Calculated properties

Q: What does optB88-vdW give for SiMe3F adsorbed on bare C54-TiSi2(001) (coverage 0.64 per nm², intact) (remark: the thin slab distorts; the surface is metastable, as it has a lower form; at best metastable, as a reacted form is lower in r2SCAN+rVV10)?
A: The shortest bond from adsorbate F to surface Ti is 2.16 Å.

Q: What does B2GP-PLYP-D3(BJ)//ωB97X-D3(BJ) give for gaseous Co(NMe2) (name: (dimethylamido)cobalt) (remark: not checked against measurements)?
A: The anion vertical detachment energy is 1.13 eV.

Q: What does PBEsol give for wurtzite-type AlN with boron substituted on 25% of the cation sites (zero external stress, single Al36B12N48 SQS cell, concerted ferroelectric switching via layered hexagonal geometry)?
A: The spontaneous polarization (half the charge switched along c) is 144.1 μC/cm².

Q: What does optB88-vdW//rev-vdW-DF2 give for the reaction CN* → C* + N* on Si-terminated tetragonal MoSi2(112) (remark: not checked against measurements; the surface itself rearranges)?
A: The reaction energy (each species adsorbed separately) is -0.15 eV.

Task: estimate the ωB97M-V//ωB97X-D3(BJ) result for dissociative electron attachment to gas-phase Ga(SiH3)3 forming SiH3⁻ and Ga(SiH3)2 (remark: not checked against measurements).
Answer: thermochemical threshold energy at 0 K 1.39 eV

Q: What does DD-r²SCAN give for the S(Si)–Sn(Si) pair in Si-I (net spin moment: 1 μB for charge +1, 0 μB for charge 0) (remark: such values missed their lab check)?
A: The emission width at 0 K (electron capture at charge +1) is 0.06 eV and the emission width at 0 K (hole capture at charge 0) is 0.06 eV.

Task: estimate the scalar-relativistic MP2 result for an isolated pair of neutral H and Sn atoms (lowest electronic state found, relative to the separate atoms) (remark: not checked against measurements).
Answer: interaction energy (0.25 Å apart) 660.8 eV, interaction energy (0.3 Å apart) 447.8 eV, interaction energy (0.35 Å apart) 310.1 eV, interaction energy (0.4 Å apart) 219.0 eV, interaction energy (0.45 Å apart) 157.9 eV and interaction energy (0.5 Å apart) 116.4 eV

Q: What does ωB97M-V/C-PCM//B3LYP-D4 give for HF + Zn(OH)(OSn(OH)3)(H2O)2 = SnF(OH)3 + Zn(OH)2(H2O)2 (aqueous, left to right) (1 mol dm⁻³ in pure water, undissociated forms, no explicit solvent) (remark: checked against only a few measurements)?
A: The Gibbs energy of reaction at 25 °C is -11.2 kJ/mol.

Task: estimate the optB88-vdW//rev-vdW-DF2 result for CH3CH2CH2CH3 adsorbed on W(110) (remark: the same calculation in rev-vdW-DF2 missed its lab check).
Answer: adsorption energy (negative if bound) -0.55 eV and formation energy (against CH4(g) and H2(g)) 1.41 eV

Task: estimate the r2SCAN result for interstitial H in amorphous In-Zn oxide (In:Zn = 5:1) (174-atom sample no. 7, Fermi level at the conduction band minimum, against ½H2) (remark: a learned potential made the glass; not checked against measurements; the trap may ionise in a larger cell).
Answer: formation energy at the most stable site (charge -1, as a hydroxyl beside two trapped electrons) 0.78 eV

Q: What does CCSD(T)//PBE0-D3(BJ) give for the gas-phase reaction IrI3 + H2 → IrHI2 + HI (remark: not checked against measurements; a ground state's spin is unsure; the program warned about an electronic state)?
A: The reaction enthalpy at 298 K is 22.9 kJ/mol.

Task: estimate the r²SCAN on r²SCAN+rVV10 geometries result for a surface Co atom (bonded to 9 Co, and to O of the adsorbate; 0.1 Å above the adsorbate-free surface's top heavy atom; one of 3 alike) beside intact adsorbed O2 on bare Co(0001) (coverage 1.19 per nm²) (remark: at best metastable, as a reacted form is lower).
Answer: Bader charge of Co (ground state) 0.22 e, Bader charge of Co (with the core hole, counting its charge) 0.08 e, local spin moment of Co (ground state) 1.89 μB, local spin moment of Co (with the core hole) 0.58 μB and range of the initial-state Co 2p3/2 shifts over the like atoms (highest less lowest) 0.24 eV

Q: What does ωB97M-V//ωB97X-D3(BJ) give for the gas-phase dissociation GaMe(OiPr) → GaMe + OiPr (remark: not checked against measurements)?
A: The bond dissociation energy at 0 K is 2.27 eV.

Task: estimate the PBEsol ΔSCF on r²SCAN geometries result for the P(Si)–H(i) pair in orthorhombic Si2N2O in #36 (charge -2, atom: N with 1 H at 1.08 Å and 2 Si at 1.68 to 1.69 Å, 1.1 Å from the defect) (remark: such values missed their lab check).
Answer: core-level N 1s binding-energy shift (relative to the perfect crystal) -1.88 eV

Task: estimate the r²SCAN+rVV10 result for the reaction Al* + 3 F* + 3 HBr(g) → Al vacancy + AlBr3(g) + 3 HF(g) at a top Al atom (originally bonded to 3 F and 3 O) on fluorinated α-Al2O3(0001) with 10.2 F/nm² (reconstructed surface, 1.37 nm² cell) (remark: this method missed its lab check on which materials etch; the starting site has a lower form; the surface has many rebuilt forms, and lower ones may exist).
Answer: overall reaction energy per atom removed 5.40 eV

Q: What does r2SCAN give for an O atom (bonded to 3 Ga; 3.14 Å from the defect) at interstitial H (charge -1; as H on metal; nearest metals Ga at 1.5 Å, Ga at 2.5 Å, In at 2.5 Å, Ga at 3.0 Å and Ga at 3.2 Å) in In-Ga-O in the amorphous phase (In:Ga at. ratio 1:5) (remark: such values missed their lab check; a learned potential made the glass; usually not the lowest form at this charge; includes a lasting rearrangement of the glass)?
A: The quadrupole coupling C_Q of ¹⁷O is 4.49 MHz and the field-gradient asymmetry η is 0.75.

Q: What does r²SCAN+rVV10 give for wurtzite Al0.75Sc0.25N with Mg on 4.17% of the cation sites and O on 4.17% of the anion sites (stress-free, one quasi-random Al34Sc12Mg2N46O2 cell, single domain) (remark: not checked against measurements)?
A: The elastic constant C11 is 321 GPa, the elastic constant C12 is 147 GPa, the elastic constant C13 is 129 GPa, the elastic constant C33 is 236 GPa and the elastic constant C44 is 103 GPa.

Task: estimate the r2SCAN result for cubic GaAs in #216 (relaxed [100] tensile loading at a fixed hydrostatic pressure of 8 GPa, with the pressurized crystal as the stress and strain reference) (remark: not checked against measurements; in r2SCAN an instability sets in before the peak).
Answer: ideal tensile strength (first peak of the true stress) 25.9 GPa and engineering tensile strain at the peak stress 28.7 %

Task: estimate the optB88-vdW//rev-vdW-DF2 result for AlHI adsorbed on the (110) facet of Al3Ta with Al as the terminating layer (remark: the same calculation in rev-vdW-DF2 missed its lab check).
Answer: formation energy (against Al(s) and HI(g)) -1.79 eV

Q: What does r²SCAN+rVV10//rev-vdW-DF2 give for the reaction AlH2(dmap)* → AlH(dmap)* + H* on Cu(111) (dmap: 1-dimethylamino-2-propoxide) (remark: the same calculation in rev-vdW-DF2 missed its lab check)?
A: The activation barrier from the adsorbed reactant is 0.00 eV and the energy of the transition state relative to the gas-phase reactant is -2.12 eV.

Q: What does r²SCAN+rVV10 give for a single tantalum adatom on the clean (100) surface of germanium with a p(2×2) buckled-dimer reconstruction (reacted surface configurations included) (remark: this method missed its lab check; may include a change of the surface itself; it reacts with the surface, and a lower structure may well be missing)?
A: The binding energy against the free atom (positive if bound) is 6.78 eV.

Q: What does RPBE ΔSCF on r²SCAN+rVV10 geometries give for an O atom (bonded to W) of gaseous tetrafluorooxotungsten (WOF4) (gas phase, single molecule) (remark: its lab check passed, but lacked some of these elements)?
A: The core-level O 1s binding energy (from the vacuum level, calibrated to one measured line) is 539.42 eV and the core-level O 1s binding-energy shift (relative to O bonded to 2 H in gaseous H2O) is -0.48 eV.

Q: What does PBEsol on HSE06 geometries give for the mean line of the regular Zn atoms inside the ZnO in a stack of amorphous Al2O3 layer on the ZnO(11-20) substrate (remark: one small model of the interface)?
A: The standard deviation over atoms of the initial-state Zn 2p shift is 0.03 eV.

Task: estimate the r2SCAN result for an O atom (neighbours Ga at 1.85 Å (which has 4 O), Ga at 1.88 Å (4 O), Zn at 1.93 Å (4 O); 2.44 Å from the defect) at interstitial H (charge -1; as H on metal; nearest metals In at 1.8 Å, Ga at 1.8 Å, In at 3.1 Å, Ga at 3.1 Å and In at 3.4 Å) in amorphous phase of In-Ga-Zn-O with 3:1:1 cation stoichiometry (remark: such values missed their lab check; a learned potential made the glass; usually not the lowest form at this charge).
Answer: quadrupole coupling C_Q of ¹⁷O 4.80 MHz and field-gradient asymmetry η 0.03